Task: estimate the r2SCAN result for a neutral silver-on-indium antisite (Ag(In)) in InAg6Sb [Pmm2] (pure-element reservoirs, 32-atom supercell).
Answer: formation enthalpy 0.29 eV

Q: What does WC give for VKRb2OF5 [I4mm]?
A: The largest single-site spin moment (m_max) is 0.700 μ_B.

Q: What does PBEsol give for the (101) surface of Fe6Co [I4/mmm] (8.3 Å film)?
A: The net magnetization is 2.47 μB per atom.

Q: What does PET-OMat-S (machine-learned potential) give for CuNi2Au3Ag3In6 [R3]?
A: The Hill-averaged shear modulus GH is 17.45 GPa, the aggregate Young's modulus Y (VRH) is 48.86 GPa, the ω_max(Γ) of the simulation cell is 188.6 cm^-1, the energy relative to the composition-weighted average of NiAuAgIn2 and CuAuAgIn2 in their P3m1 forms is -3.216 meV per atom, the Hill-averaged Poisson ratio is 0.400 and the longitudinal sound velocity vl (polycrystalline) is 3.237 km/s.

Q: What does r²SCAN+SOC give for Ag3Pd4Te [I4/mmm]?
A: The density of states within about 0.4 eV of the Fermi energy is 0.423 states/eV per atom.

Task: estimate the r2SCAN result for AlIn2PAs2 [Pm].
Answer: average distance between As and its 4 nearest neighbours 2.584 Å

Task: estimate the HISS result for the (001) surface of FePt2 [I41/amd] (5.7 Å film) (remark: doubtful: it includes the strain energy of another functional's geometry).
Answer: E_surf 2.19 J/m²

Task: estimate the r2SCAN result for ZrHfY4C6 [C2/m].
Answer: density of states within about 0.4 eV of the Fermi energy 0.602 states/eV per atom and energy relative to the composition-weighted average of Y2ZrC3 and Y2HfC3 in their P-3m1 forms 0.623 meV per atom

Q: What does r2SCAN give for gallium on the indium site (Ga(In)) in InVNbC [P-3m1] (with 25% gallium)?
A: The density of states within about 0.4 eV of the Fermi energy is 0.539 states/eV per atom.

Q: What does PBEsol give for Na substituting for Ta in TaCo2Al [Fm-3m] (1 in 8)?
A: The density of states within about 0.4 eV of the Fermi energy is 0.551 states/eV per atom, the electron spin polarization in an energy window around EF is 17.61 %, the net spin magnetization integrated over the cell is 11.71 μ_B and the largest single-site spin moment (m_max) is 0.821 μ_B.

Q: What does r2SCAN give for a neutral nickel-on-titanium antisite (Ni(Ti)) in NiTiSi4 [C2/m] (36 atoms/cell)?
A: The mean outward displacement of first-shell atoms from the defect site is -0.039 Å and the maximum atomic displacement in the host lattice is 0.175 Å.

Task: estimate the TM result for RbO8 [C2/m] (remark: doubtful: it includes the strain energy of another functional's geometry).
Answer: E_f -0.37 eV per atom

Q: What does r²SCAN+SOC give for the (11-20) facet of YMg6Ca2 [P6/mmm] (13.6 Å thin film) (remark: doubtful)?
A: The density of states within about 0.2 eV of the Fermi energy is 0.999 states/eV per atom.

Q: What does HSE03 give for the (010) facet of Sn2CuLa8 [P-1] (6.4 Å thin film)?
A: The E_vac − EF is 3.20 eV.

Q: What does r2SCAN give for SnCuPt4 [C2/m]?
A: The density of states within about 0.2 eV of the Fermi energy is 0.466 states/eV per atom.

Q: What does HSE06 give for the (110) surface of Mg4ZrAg5 [P4/mmm] (4.5 Å film)?
A: The density of states within about 0.2 eV of the Fermi energy is 0.525 states/eV per atom.